r2SCAN run on Ta6AlSb [No. 200] (remark: metallic, and in good metals electrons carry most of the heat) finished: bulk/shear modulus ratio = 3.70, longitudinal acoustic velocity = 4.28 km s⁻¹, transverse elastic wave velocity vt = 1.91 km s⁻¹, Debye sound velocity vD = 2.15 km s⁻¹, Debye temperature TD = 245 K, minimum lattice thermal conductivity = 0.66 W/(m K)